Relaxed structures from a DFT study of an adatom of As on free-standing monolayer 2H-WS2

They can include metastable forms and reference structures, such as a clean host or a free molecule. Learned potentials proposed many of the starting structures, and made any amorphous part.

A slab (AsS72W36, charge -1), relaxed in r2SCAN+rVV10:
109
Lattice="19.0199 0 0 -9.5099 16.4717 0 0 0 19" pbc="T T F"
S 0.002 1.846 6.87
S 3.168 1.829 6.896
S 6.34 1.828 6.901
S 9.51 1.828 6.901
S 12.684 1.829 6.896
S 15.85 1.846 6.87
S -1.585 4.576 6.902
S 1.584 4.581 6.899
S 4.754 4.576 6.901
S 7.925 4.574 6.902
S 11.096 4.576 6.901
S 14.266 4.581 6.899
S -3.169 7.323 6.907
S -0.001 7.323 6.907
S 3.168 7.322 6.906
S 6.339 7.32 6.901
S 9.511 7.32 6.901
S 12.682 7.322 6.905
S -4.752 10.066 6.907
S -1.585 10.066 6.911
S 1.583 10.066 6.907
S 4.75 10.064 6.899
S 7.925 10.068 6.896
S 11.1 10.064 6.899
S -6.339 12.81 6.903
S -3.168 12.809 6.907
S 0 12.809 6.907
S 3.17 12.812 6.903
S 6.327 12.802 6.87
S 9.524 12.801 6.871
S -7.909 15.549 6.871
S 4.742 15.549 6.871
S -4.751 15.552 6.899
S -1.585 15.554 6.905
S 1.582 15.553 6.898
S 7.926 15.556 6.892
W 0.025 0.013 8.423
W 15.828 0.013 8.423
W 7.925 13.699 8.423
W 6.339 -0.001 8.464
W 9.512 -0.001 8.464
W 1.576 2.746 8.453
W 4.754 2.744 8.461
W 7.925 2.743 8.463
W 11.097 2.744 8.46
W 14.276 2.745 8.453
W 17.435 2.729 8.45
W -3.171 5.49 8.465
W 0.001 5.49 8.465
W 3.169 5.489 8.465
W 6.339 5.49 8.464
W 9.511 5.49 8.464
W 12.681 5.489 8.464
W -4.754 8.236 8.47
W -1.585 8.235 8.472
W 1.584 8.237 8.47
W 4.756 8.237 8.465
W 7.925 8.237 8.461
W 11.094 8.237 8.465
W -6.341 10.98 8.465
W -3.17 10.981 8.472
W 0.001 10.982 8.472
W 3.171 10.981 8.465
W 6.335 10.989 8.453
W 9.515 10.989 8.453
W -4.754 13.727 8.465
W -1.584 13.724 8.469
W 1.585 13.728 8.465
W 4.77 13.735 8.451
W 11.081 13.734 8.45
W -6.344 16.463 8.453
W 3.176 16.463 8.453
S -0.002 1.808 10.017
S 3.162 1.825 10.016
S 6.337 1.83 10.025
S 9.513 1.83 10.025
S 12.689 1.825 10.015
S 15.854 1.808 10.016
S -1.585 4.559 10.02
S 1.582 4.569 10.025
S 4.754 4.572 10.025
S 7.925 4.574 10.026
S 11.096 4.572 10.025
S 14.268 4.568 10.025
S -3.17 7.317 10.033
S 0 7.317 10.032
S 3.172 7.32 10.028
S 6.341 7.322 10.025
S 9.508 7.322 10.025
S 12.678 7.319 10.028
S -4.758 10.067 10.033
S -1.585 10.066 10.034
S 1.588 10.068 10.032
S 4.76 10.071 10.025
S 7.925 10.075 10.016
S 11.09 10.071 10.025
S -6.353 12.819 10.019
S -3.172 12.813 10.032
S 0.004 12.813 10.033
S 3.185 12.82 10.02
S 6.358 12.825 10.018
S 9.493 12.824 10.017
S -7.945 15.565 10.017
S -4.762 15.557 10.025
S -1.584 15.558 10.028
S 1.593 15.558 10.025
S 4.777 15.565 10.017
S 7.926 15.555 10.037
As 7.928 15.568 12.13

A slab (AsS72W36, charge -1, net moment 2 μB), relaxed in r2SCAN+rVV10:
109
Lattice="19.0199 0 0 -9.5099 16.4717 0 0 0 19" pbc="T T F"
S 0.002 1.843 6.858
S 3.173 1.83 6.872
S 6.342 1.831 6.873
S 9.511 1.83 6.875
S 12.682 1.83 6.877
S 15.849 1.835 6.874
S -1.585 4.575 6.878
S 1.587 4.58 6.873
S 4.756 4.576 6.872
S 7.927 4.575 6.873
S 11.097 4.577 6.875
S 14.265 4.578 6.876
S -3.169 7.323 6.877
S 0 7.322 6.875
S 3.171 7.321 6.873
S 6.341 7.321 6.871
S 9.512 7.32 6.872
S 12.683 7.321 6.876
S -4.753 10.066 6.876
S -1.583 10.066 6.877
S 1.585 10.068 6.875
S 4.753 10.064 6.872
S 7.927 10.065 6.871
S 11.1 10.065 6.873
S -6.338 12.811 6.876
S -3.168 12.812 6.876
S 0 12.811 6.877
S 3.171 12.813 6.878
S 6.33 12.804 6.857
S 9.519 12.804 6.862
S -7.913 15.555 6.863
S -4.751 15.555 6.874
S -1.583 15.555 6.876
S 1.585 15.557 6.877
S 4.751 15.557 6.874
S 7.924 15.559 6.897
W 0.028 0.027 8.417
W 6.342 0.002 8.435
W 9.51 0 8.436
W 12.678 -0.002 8.437
W 15.83 0.013 8.442
W -1.578 2.741 8.435
W 1.583 2.747 8.43
W 4.757 2.746 8.432
W 7.925 2.746 8.434
W 11.096 2.746 8.435
W 14.266 2.75 8.437
W -3.17 5.493 8.437
W 0.002 5.492 8.435
W 3.173 5.492 8.432
W 6.341 5.491 8.432
W 9.511 5.492 8.434
W 12.681 5.492 8.436
W -4.754 8.237 8.437
W -1.584 8.236 8.437
W 1.586 8.236 8.435
W 4.756 8.234 8.432
W 7.926 8.235 8.431
W 11.096 8.235 8.434
W -6.338 10.981 8.435
W -3.169 10.982 8.437
W 0.001 10.982 8.437
W 3.171 10.981 8.435
W 6.339 10.984 8.43
W 9.514 10.981 8.431
W -7.929 13.73 8.431
W -4.753 13.726 8.436
W -1.585 13.726 8.437
W 1.584 13.727 8.437
W 4.763 13.725 8.435
W 7.917 13.69 8.416
W -6.336 16.47 8.431
S 0.005 1.828 9.996
S 3.172 1.831 9.99
S 6.34 1.832 9.994
S 9.509 1.831 9.995
S 12.681 1.831 9.996
S 15.85 1.839 10.001
S -1.581 4.573 9.994
S 1.588 4.576 9.992
S 4.756 4.575 9.992
S 7.926 4.576 9.993
S 11.095 4.577 9.995
S 14.264 4.578 9.997
S -3.169 7.323 9.998
S 0.001 7.32 9.996
S 3.173 7.32 9.994
S 6.342 7.322 9.992
S 9.509 7.321 9.994
S 12.681 7.322 9.996
S -4.755 10.067 9.997
S -1.583 10.066 9.997
S 1.587 10.067 9.996
S 4.757 10.065 9.992
S 7.927 10.066 9.99
S 11.096 10.066 9.994
S -6.343 12.814 9.993
S -3.17 12.813 9.998
S 0 12.811 9.998
S 3.175 12.811 9.994
S 6.346 12.81 9.995
S 9.506 12.809 9.991
S 7.937 15.55 9.968
S -7.924 15.563 9.992
S -4.754 15.557 9.994
S -1.584 15.557 9.996
S 1.583 15.557 9.997
S 4.748 15.554 10.001
As 7.87 15.591 12.143

A slab (AsS72W36, charge -1, net moment 4 μB), relaxed in r2SCAN+rVV10:
109
Lattice="19.0199 0 0 -9.5099 16.4717 0 0 0 19" pbc="T T F"
S 0.007 1.833 6.401
S 3.178 1.835 6.402
S 6.347 1.834 6.403
S 9.517 1.833 6.403
S 12.687 1.835 6.403
S 15.856 1.835 6.402
S -1.578 4.58 6.402
S 1.592 4.58 6.403
S 4.762 4.579 6.403
S 7.933 4.58 6.403
S 11.101 4.58 6.403
S 14.272 4.579 6.403
S -3.164 7.325 6.403
S 0.007 7.324 6.403
S 3.178 7.325 6.403
S 6.347 7.325 6.403
S 9.517 7.324 6.403
S 12.687 7.325 6.403
S -4.748 10.069 6.403
S -1.577 10.07 6.403
S 1.591 10.07 6.403
S 4.762 10.069 6.403
S 7.933 10.07 6.403
S 11.101 10.07 6.403
S -6.332 12.815 6.402
S -3.163 12.815 6.403
S 0.007 12.814 6.403
S 3.178 12.815 6.402
S 6.346 12.815 6.402
S 9.517 12.814 6.402
S -7.918 15.561 6.401
S -4.747 15.56 6.402
S -1.577 15.561 6.403
S 1.591 15.561 6.403
S 4.762 15.56 6.402
S 7.933 15.561 6.401
W 0.007 0.004 7.961
W 3.177 0.004 7.961
W 6.347 0.004 7.963
W 9.517 0.004 7.963
W 12.687 0.004 7.962
W 15.856 0.004 7.961
W -1.579 2.749 7.962
W 1.593 2.749 7.962
W 4.762 2.749 7.963
W 7.932 2.749 7.963
W 11.102 2.749 7.963
W 14.272 2.749 7.963
W -3.163 5.494 7.963
W 0.007 5.494 7.963
W 3.177 5.494 7.963
W 6.347 5.494 7.963
W 9.517 5.494 7.963
W 12.687 5.494 7.963
W -4.748 8.239 7.963
W -1.578 8.239 7.963
W 1.592 8.239 7.963
W 4.762 8.239 7.963
W 7.932 8.239 7.963
W 11.102 8.239 7.963
W -6.333 10.985 7.963
W -3.163 10.985 7.963
W 0.007 10.985 7.963
W 3.177 10.985 7.963
W 6.347 10.985 7.963
W 9.517 10.985 7.963
W -7.918 13.729 7.961
W -4.748 13.73 7.962
W -1.578 13.73 7.962
W 1.592 13.73 7.962
W 4.762 13.73 7.962
W 7.932 13.729 7.961
S 0.007 1.834 9.52
S 3.178 1.834 9.523
S 6.346 1.834 9.523
S 9.517 1.833 9.523
S 12.688 1.834 9.523
S 15.856 1.834 9.523
S -1.577 4.579 9.523
S 1.591 4.579 9.523
S 4.762 4.578 9.523
S 7.933 4.579 9.523
S 11.101 4.579 9.523
S 14.272 4.578 9.523
S -3.163 7.325 9.523
S 0.007 7.323 9.523
S 3.178 7.325 9.523
S 6.346 7.325 9.523
S 9.517 7.324 9.523
S 12.688 7.325 9.523
S -4.748 10.069 9.523
S -1.577 10.07 9.523
S 1.591 10.07 9.523
S 4.762 10.069 9.523
S 7.933 10.07 9.523
S 11.101 10.07 9.523
S -6.333 12.815 9.522
S -3.164 12.816 9.522
S 0.007 12.814 9.522
S 3.178 12.816 9.522
S 6.347 12.816 9.522
S 9.517 12.815 9.523
S -7.918 15.56 9.52
S -4.748 15.56 9.522
S -1.577 15.561 9.523
S 1.592 15.561 9.522
S 4.762 15.56 9.522
S 7.932 15.56 9.519
As 9.512 16.463 12.599

A slab (AsS72W36, charge -1), relaxed in HSE06:
109
Lattice="18.9535 0 0 -9.4768 16.4142 0 0 0 19" pbc="T T F"
S 0.001 1.84 6.872
S 3.157 1.822 6.897
S 6.318 1.823 6.901
S 9.477 1.822 6.901
S 12.638 1.822 6.896
S 15.794 1.84 6.872
S -1.579 4.56 6.902
S 1.579 4.564 6.899
S 4.738 4.56 6.901
S 7.898 4.56 6.902
S 11.058 4.56 6.901
S 14.217 4.564 6.899
S -3.157 7.297 6.906
S -0.001 7.297 6.906
S 3.157 7.296 6.905
S 6.317 7.296 6.901
S 9.478 7.296 6.901
S 12.638 7.297 6.905
S -4.736 10.031 6.906
S -1.579 10.031 6.909
S 1.578 10.031 6.906
S 4.734 10.03 6.899
S 7.898 10.034 6.897
S 11.061 10.03 6.899
S -6.317 12.766 6.902
S -3.158 12.765 6.906
S -0.001 12.765 6.906
S 3.159 12.766 6.902
S 6.304 12.758 6.872
S 9.491 12.758 6.873
S -7.883 15.495 6.872
S -4.735 15.499 6.899
S -1.579 15.5 6.904
S 1.576 15.499 6.899
S 4.724 15.495 6.872
S 7.898 15.502 6.89
W 0.021 0.012 8.42
W 15.774 0.012 8.42
W 1.571 2.735 8.449
W 14.225 2.735 8.449
W 17.374 2.721 8.446
W 6.314 10.951 8.45
W 9.481 10.951 8.45
W 4.751 13.686 8.446
W 7.897 13.654 8.42
W 11.044 13.686 8.446
W -6.323 16.407 8.449
W 3.164 16.407 8.449
W 6.317 -0.001 8.459
W 9.479 -0.001 8.459
W 4.737 2.735 8.456
W 7.898 2.735 8.459
W 11.059 2.735 8.456
W -3.159 5.471 8.46
W 0.001 5.471 8.46
W 3.158 5.47 8.46
W 6.318 5.472 8.459
W 9.478 5.472 8.459
W 12.637 5.471 8.46
W -4.737 8.208 8.464
W -1.579 8.207 8.466
W 1.579 8.208 8.464
W 4.739 8.209 8.46
W 7.898 8.21 8.456
W 11.056 8.209 8.46
W -6.318 10.943 8.46
W -3.159 10.943 8.466
W 0.001 10.943 8.466
W 3.16 10.943 8.46
W -4.738 13.679 8.46
W -1.579 13.677 8.464
W 1.58 13.679 8.46
S -0.004 1.8 10.008
S 3.151 1.819 10.008
S 6.315 1.824 10.016
S 9.48 1.824 10.016
S 12.644 1.819 10.007
S 15.799 1.8 10.008
S -1.579 4.544 10.011
S 1.577 4.552 10.015
S 4.737 4.557 10.016
S 7.898 4.559 10.016
S 11.058 4.557 10.016
S 14.218 4.553 10.015
S -3.158 7.292 10.022
S 0 7.292 10.022
S 3.161 7.294 10.019
S 6.32 7.298 10.016
S 9.476 7.298 10.016
S 12.635 7.294 10.019
S -4.741 10.033 10.022
S -1.579 10.031 10.023
S 1.583 10.033 10.022
S 4.743 10.037 10.016
S 7.898 10.041 10.008
S 11.052 10.037 10.016
S -6.331 12.775 10.01
S -3.161 12.768 10.022
S 0.003 12.768 10.022
S 3.173 12.775 10.011
S 6.336 12.782 10.008
S 9.459 12.782 10.008
S -7.919 15.511 10.008
S -4.745 15.504 10.015
S -1.579 15.504 10.018
S 1.587 15.504 10.015
S 4.761 15.511 10.007
S 7.897 15.502 10.033
As 7.897 15.503 12.128

A slab (AsS72W36, charge -2, net moment 1 μB), relaxed in r2SCAN+rVV10:
109
Lattice="19.0199 0 0 -9.5099 16.4717 0 0 0 19" pbc="T T F"
S 0 1.829 6.893
S 3.181 1.824 6.864
S 6.342 1.828 6.887
S 9.51 1.828 6.892
S 12.68 1.827 6.888
S 15.84 1.824 6.864
S -1.583 4.586 6.866
S 1.586 4.588 6.864
S 4.75 4.573 6.887
S 7.926 4.574 6.888
S 11.096 4.574 6.888
S 14.27 4.572 6.885
S -3.168 7.323 6.887
S 0 7.317 6.892
S 3.17 7.323 6.887
S 6.339 7.322 6.888
S 9.51 7.32 6.888
S 12.683 7.32 6.888
S -4.753 10.066 6.892
S -1.583 10.066 6.894
S 1.584 10.067 6.894
S 4.753 10.067 6.892
S 7.925 10.067 6.888
S 11.096 10.068 6.888
S -6.336 12.811 6.887
S -3.169 12.812 6.894
S -0.001 12.811 6.897
S 3.17 12.811 6.894
S 6.337 12.812 6.888
S 9.51 12.816 6.885
S -7.914 15.552 6.865
S -4.758 15.558 6.892
S -1.584 15.555 6.894
S 1.585 15.556 6.894
S 4.757 15.557 6.891
S 7.915 15.55 6.864
W 3.156 0.01 8.441
W 15.864 0.008 8.441
W 4.748 2.735 8.441
W 7.924 2.745 8.449
W 11.097 2.744 8.449
W 14.272 2.737 8.442
W 1.609 2.759 8.421
W 17.411 2.756 8.421
W -3.16 5.489 8.442
W 0.002 5.473 8.441
W 3.158 5.489 8.441
W 6.339 5.49 8.445
W 9.511 5.489 8.447
W 12.684 5.488 8.445
W -4.752 8.234 8.449
W 4.755 8.235 8.449
W 7.925 8.236 8.447
W 11.097 8.236 8.447
W -6.34 10.984 8.449
W 6.341 10.982 8.449
W 9.51 10.985 8.445
W -7.921 13.735 8.441
W 7.922 13.736 8.442
W 9.508 16.445 8.421
W 6.339 0.001 8.45
W 9.51 0 8.453
W 12.681 0 8.451
W -1.586 8.234 8.45
W 1.586 8.234 8.45
W -3.169 10.982 8.453
W 0 10.98 8.455
W 3.17 10.981 8.453
W -4.757 13.726 8.45
W -1.586 13.727 8.455
W 1.586 13.727 8.455
W 4.756 13.727 8.45
S 0 1.83 10.033
S 3.153 1.838 10.007
S 6.334 1.832 10.008
S 9.51 1.832 10.01
S 12.687 1.831 10.008
S 15.867 1.837 10.007
S -1.581 4.556 10.006
S 1.583 4.557 10.007
S 4.748 4.571 10
S 7.924 4.576 10.006
S 11.098 4.577 10.006
S 14.272 4.57 10.001
S -3.167 7.315 10.008
S 0 7.305 10.004
S 3.17 7.315 10.008
S 6.34 7.319 10.006
S 9.51 7.32 10.006
S 12.682 7.318 10.006
S -4.757 10.064 10.009
S -1.584 10.062 10.013
S 1.586 10.064 10.013
S 4.757 10.065 10.01
S 7.928 10.068 10.006
S 11.094 10.069 10.006
S -6.344 12.816 10.008
S -3.173 12.813 10.013
S -0.001 12.811 10.014
S 3.173 12.812 10.013
S 6.345 12.817 10.008
S 9.51 12.819 10.001
S -7.94 15.569 10.006
S -4.768 15.564 10.004
S -1.587 15.558 10.013
S 1.587 15.559 10.013
S 4.767 15.563 10.005
S 7.94 15.567 10.007
As -0.001 1.83 12.136

A slab (AsS72W36, charge +1, net moment 2 μB), relaxed in HSE06:
109
Lattice="18.9535 0 0 -9.4768 16.4142 0 0 0 19" pbc="T T F"
S 0.005 1.844 6.846
S 3.16 1.841 6.843
S 6.318 1.841 6.836
S 9.476 1.841 6.836
S 12.635 1.841 6.843
S 15.79 1.844 6.846
S -1.58 4.573 6.843
S 1.581 4.577 6.84
S 4.739 4.576 6.836
S 7.897 4.576 6.835
S 11.055 4.576 6.836
S 14.213 4.577 6.84
S -3.159 7.311 6.836
S 0 7.311 6.836
S 3.16 7.311 6.836
S 6.318 7.311 6.836
S 9.476 7.311 6.836
S 12.635 7.311 6.836
S -4.74 10.048 6.836
S -1.58 10.048 6.835
S 1.581 10.048 6.836
S 4.739 10.046 6.84
S 7.897 10.047 6.843
S 11.056 10.046 6.84
S -6.321 12.785 6.844
S -3.16 12.784 6.836
S 0.001 12.784 6.836
S 3.162 12.785 6.844
S 6.317 12.777 6.847
S 9.477 12.777 6.847
S -7.892 15.521 6.847
S -4.737 15.52 6.84
S -1.58 15.52 6.836
S 1.578 15.52 6.84
S 4.733 15.521 6.847
S 7.897 15.519 6.887
W 0.033 0.036 8.413
W 3.167 0.017 8.404
W 6.32 0.018 8.396
W 9.474 0.018 8.396
W 12.628 0.017 8.404
W 15.762 0.036 8.413
W -1.58 2.752 8.407
W 1.584 2.759 8.404
W 4.742 2.754 8.397
W 7.897 2.753 8.395
W 11.053 2.754 8.397
W 14.21 2.759 8.404
W -3.161 5.489 8.398
W 0.002 5.489 8.398
W 3.162 5.489 8.396
W 6.319 5.488 8.395
W 9.476 5.488 8.395
W 12.633 5.489 8.396
W -4.739 8.224 8.395
W -1.58 8.224 8.394
W 1.58 8.224 8.395
W 4.739 8.221 8.396
W 7.897 8.22 8.398
W 11.056 8.221 8.396
W -6.318 10.957 8.398
W -3.159 10.96 8.394
W 0 10.959 8.394
W 3.159 10.957 8.398
W 6.315 10.952 8.405
W 9.48 10.952 8.405
W -7.898 13.695 8.407
W -4.736 13.696 8.398
W -1.58 13.696 8.395
W 1.577 13.696 8.398
W 4.739 13.695 8.407
W 7.897 13.657 8.413
S 7.897 15.519 9.914
S 3.168 1.846 9.961
S 6.321 1.842 9.955
S 9.473 1.842 9.955
S 12.626 1.846 9.961
S 0.009 1.86 9.969
S 15.786 1.86 9.969
S -1.58 4.583 9.958
S 1.584 4.585 9.958
S 4.741 4.578 9.955
S 7.897 4.576 9.953
S 11.053 4.578 9.955
S 14.211 4.585 9.958
S -3.159 7.314 9.954
S 0 7.314 9.954
S 3.159 7.312 9.954
S 6.317 7.308 9.955
S 9.477 7.308 9.955
S 12.636 7.312 9.954
S -4.736 10.046 9.954
S -1.58 10.047 9.952
S 1.577 10.046 9.954
S 4.733 10.039 9.958
S 7.897 10.037 9.961
S 11.062 10.039 9.958
S -6.312 12.78 9.958
S -3.157 12.782 9.954
S -0.002 12.782 9.954
S 3.153 12.78 9.958
S 6.305 12.765 9.97
S 9.49 12.765 9.97
S -7.876 15.517 9.97
S -4.728 15.518 9.958
S -1.58 15.519 9.954
S 1.569 15.518 9.958
S 4.717 15.517 9.97
As 7.9 15.523 12.165

A slab (AsS72W36, charge -1, net moment 4 μB), relaxed in HSE06:
109
Lattice="18.9535 0 0 -9.4768 16.4142 0 0 0 19" pbc="T T F"
S -0.001 1.823 6.176
S 3.16 1.824 6.175
S 6.317 1.824 6.175
S 9.476 1.823 6.175
S 12.637 1.824 6.175
S 15.795 1.825 6.176
S -1.579 4.559 6.176
S 1.579 4.56 6.175
S 4.738 4.559 6.175
S 7.898 4.559 6.174
S 11.056 4.56 6.175
S 14.214 4.559 6.175
S -3.159 7.296 6.175
S -0.001 7.294 6.175
S 3.159 7.295 6.175
S 6.317 7.296 6.174
S 9.476 7.294 6.174
S 12.636 7.295 6.175
S -4.739 10.03 6.175
S -1.579 10.031 6.175
S 1.579 10.032 6.175
S 4.738 10.03 6.175
S 7.898 10.031 6.175
S 11.056 10.031 6.175
S -6.317 12.767 6.175
S -3.159 12.767 6.175
S 0 12.766 6.175
S 3.16 12.767 6.175
S 6.318 12.767 6.175
S 9.476 12.766 6.175
S -7.898 15.503 6.176
S -4.739 15.502 6.175
S -1.579 15.502 6.175
S 1.58 15.503 6.175
S 4.739 15.502 6.176
S 7.899 15.502 6.176
W 0 0 7.732
W 3.159 0 7.731
W 6.318 0 7.73
W 9.477 0 7.73
W 12.636 0 7.731
W 15.795 0 7.732
W -1.579 2.736 7.732
W 1.58 2.736 7.731
W 4.739 2.736 7.73
W 7.897 2.736 7.73
W 11.056 2.735 7.73
W 14.215 2.736 7.731
W -3.159 5.471 7.731
W 0 5.472 7.731
W 3.159 5.472 7.73
W 6.318 5.471 7.729
W 9.476 5.471 7.73
W 12.635 5.472 7.73
W -4.739 8.207 7.73
W -1.58 8.207 7.73
W 1.579 8.207 7.73
W 4.738 8.207 7.73
W 7.897 8.207 7.73
W 11.056 8.207 7.73
W -6.318 10.943 7.73
W -3.159 10.943 7.73
W 0 10.943 7.73
W 3.159 10.943 7.73
W 6.318 10.942 7.73
W 9.477 10.942 7.73
W -7.897 13.678 7.731
W -4.738 13.678 7.73
W -1.579 13.679 7.73
W 1.58 13.679 7.73
W 4.739 13.678 7.731
W 7.897 13.678 7.731
S 0 1.824 9.286
S 3.16 1.824 9.286
S 6.318 1.825 9.285
S 9.476 1.823 9.285
S 12.636 1.824 9.286
S 15.794 1.825 9.286
S -1.579 4.56 9.286
S 1.579 4.561 9.285
S 4.738 4.559 9.285
S 7.898 4.559 9.285
S 11.055 4.56 9.285
S 14.214 4.56 9.286
S -3.16 7.296 9.285
S -0.001 7.295 9.285
S 3.16 7.295 9.285
S 6.317 7.296 9.285
S 9.476 7.294 9.285
S 12.636 7.295 9.285
S -4.739 10.03 9.285
S -1.579 10.031 9.285
S 1.579 10.032 9.285
S 4.738 10.03 9.285
S 7.898 10.03 9.285
S 11.056 10.031 9.285
S -6.317 12.766 9.285
S -3.159 12.767 9.285
S 0 12.766 9.285
S 3.16 12.767 9.285
S 6.318 12.766 9.286
S 9.477 12.765 9.286
S -7.897 15.502 9.286
S -4.739 15.502 9.285
S -1.579 15.502 9.285
S 1.579 15.503 9.285
S 4.738 15.501 9.286
S 7.898 15.501 9.286
As 17.376 0.904 12.826

A slab (AsS72W36, charge +1, net moment 2 μB), relaxed in rev-vdW-DF2:
109
Lattice="19.0394 0 0 -9.5197 16.4886 0 0 0 19" pbc="T T F"
S 3.181 1.834 6.83
S 6.349 1.834 6.83
S 9.52 1.833 6.828
S 12.691 1.834 6.83
S 15.858 1.834 6.83
S -1.592 4.586 6.83
S 1.592 4.586 6.83
S 4.762 4.582 6.831
S 7.934 4.581 6.827
S 11.105 4.581 6.827
S 14.277 4.582 6.831
S -3.176 7.33 6.83
S 0 7.326 6.834
S 3.176 7.33 6.83
S 6.348 7.329 6.827
S 9.52 7.328 6.826
S 12.691 7.329 6.827
S -4.761 10.076 6.828
S -1.587 10.075 6.829
S 1.587 10.076 6.829
S 4.761 10.076 6.828
S 7.934 10.075 6.827
S 11.106 10.075 6.827
S -6.347 12.822 6.83
S -3.174 12.825 6.829
S 0 12.825 6.829
S 3.174 12.825 6.829
S 6.347 12.822 6.83
S 9.52 12.822 6.831
S -7.93 15.565 6.83
S -4.762 15.574 6.834
S -1.587 15.573 6.829
S 1.587 15.573 6.829
S 4.762 15.574 6.834
S 7.931 15.565 6.83
S 0 1.832 6.865
W 3.17 0.002 8.412
W 6.348 0.002 8.407
W 9.52 0.001 8.405
W 12.692 0.002 8.407
W 15.869 0.002 8.412
W 1.621 2.768 8.409
W 4.767 2.75 8.409
W 7.935 2.75 8.405
W 11.104 2.75 8.405
W 14.273 2.75 8.409
W 17.418 2.768 8.409
W 0 5.492 8.411
W 3.179 5.501 8.409
W 6.35 5.498 8.405
W 9.52 5.498 8.403
W 12.689 5.498 8.405
W 15.861 5.501 8.409
W -1.589 8.245 8.407
W 1.589 8.245 8.407
W 4.763 8.245 8.405
W 7.934 8.244 8.403
W 11.105 8.244 8.403
W 14.277 8.245 8.405
W -3.174 10.992 8.405
W 0 10.992 8.404
W 3.174 10.992 8.405
W 6.347 10.989 8.405
W 9.52 10.988 8.405
W 12.692 10.989 8.405
W -4.76 13.739 8.407
W -1.587 13.741 8.404
W 1.587 13.741 8.404
W 4.761 13.739 8.407
W 7.931 13.733 8.409
W 11.108 13.733 8.409
W 9.52 16.449 8.409
S 0 1.832 9.921
S 3.19 1.832 9.99
S 6.354 1.833 9.983
S 9.52 1.833 9.981
S 12.685 1.833 9.983
S 15.85 1.832 9.99
S -1.595 4.595 9.99
S 1.595 4.595 9.99
S 4.768 4.585 9.984
S 7.936 4.582 9.981
S 11.104 4.582 9.981
S 14.272 4.585 9.984
S -3.178 7.334 9.983
S 0 7.331 9.982
S 3.178 7.334 9.983
S 6.35 7.33 9.981
S 9.52 7.328 9.98
S 12.69 7.33 9.981
S -4.76 10.076 9.981
S -1.587 10.078 9.981
S 1.587 10.078 9.981
S 4.76 10.076 9.981
S 7.933 10.073 9.981
S 11.106 10.073 9.981
S -6.343 12.818 9.983
S -3.172 12.824 9.981
S 0 12.824 9.98
S 3.172 12.824 9.981
S 6.343 12.818 9.983
S 9.52 12.815 9.984
S -7.925 15.558 9.99
S -4.758 15.571 9.983
S -1.585 15.572 9.981
S 1.585 15.572 9.981
S 4.758 15.571 9.982
S 7.925 15.558 9.99
As 0.001 1.833 12.174

A slab (AsS72W36, net moment 3 μB), relaxed in r2SCAN+rVV10:
109
Lattice="19.0199 0 0 -9.5099 16.4717 0 0 0 19" pbc="T T F"
S 0 1.83 6.415
S 3.171 1.83 6.415
S 6.34 1.83 6.417
S 9.51 1.83 6.417
S 12.679 1.829 6.415
S 15.85 1.83 6.415
S -1.585 4.575 6.417
S 1.585 4.577 6.416
S 4.755 4.575 6.416
S 7.925 4.575 6.416
S 11.095 4.575 6.416
S 14.265 4.576 6.416
S -3.17 7.321 6.418
S 0 7.321 6.418
S 3.17 7.321 6.417
S 6.34 7.321 6.417
S 9.51 7.321 6.417
S 12.68 7.321 6.417
S -4.755 10.066 6.418
S -1.585 10.066 6.418
S 1.585 10.066 6.418
S 4.754 10.066 6.417
S 7.925 10.066 6.416
S 11.095 10.066 6.417
S -6.34 12.811 6.418
S -3.17 12.811 6.418
S 0 12.811 6.418
S 3.17 12.811 6.418
S 6.339 12.81 6.416
S 9.511 12.811 6.415
S -7.925 15.557 6.417
S -4.755 15.556 6.418
S -1.585 15.556 6.418
S 1.585 15.556 6.418
S 4.755 15.556 6.417
S 7.925 15.557 6.415
W -0.001 0 7.979
W 3.17 0.001 7.98
W 6.34 0 7.98
W 9.51 0 7.98
W 12.68 0 7.98
W 15.85 0 7.979
W -1.585 2.745 7.979
W 1.586 2.746 7.976
W 4.755 2.745 7.979
W 7.925 2.745 7.979
W 11.095 2.745 7.979
W 14.264 2.746 7.976
W -3.17 5.49 7.98
W 0 5.49 7.98
W 3.17 5.49 7.979
W 6.34 5.491 7.979
W 9.51 5.49 7.979
W 12.68 5.491 7.979
W -4.755 8.236 7.98
W -1.585 8.236 7.981
W 1.585 8.236 7.98
W 4.755 8.236 7.98
W 7.925 8.236 7.979
W 11.095 8.236 7.98
W -6.34 10.981 7.98
W -3.17 10.981 7.981
W 0 10.981 7.981
W 3.17 10.981 7.98
W 6.34 10.981 7.979
W 9.51 10.981 7.979
W -7.925 13.726 7.98
W -4.755 13.726 7.981
W -1.585 13.726 7.981
W 1.585 13.726 7.981
W 4.755 13.726 7.98
W 7.925 13.725 7.976
S 0.002 1.831 9.54
S 3.169 1.831 9.541
S 6.34 1.831 9.542
S 9.51 1.831 9.542
S 12.68 1.831 9.541
S 15.848 1.831 9.54
S -1.585 4.574 9.543
S 1.585 4.575 9.541
S 4.755 4.575 9.542
S 7.925 4.576 9.542
S 11.095 4.575 9.541
S 14.264 4.575 9.541
S -3.17 7.32 9.543
S 0 7.32 9.543
S 3.17 7.32 9.542
S 6.34 7.321 9.542
S 9.51 7.32 9.542
S 12.68 7.32 9.542
S -4.755 10.066 9.543
S -1.585 10.066 9.544
S 1.585 10.066 9.543
S 4.755 10.066 9.542
S 7.925 10.066 9.542
S 11.094 10.066 9.542
S -6.341 12.811 9.543
S -3.17 12.811 9.544
S 0 12.811 9.544
S 3.17 12.811 9.543
S 6.341 12.811 9.541
S 9.509 12.811 9.541
S -7.926 15.557 9.543
S -4.756 15.557 9.543
S -1.585 15.557 9.543
S 1.585 15.557 9.543
S 4.756 15.557 9.543
S 7.925 15.554 9.54
As 17.434 0.923 12.585
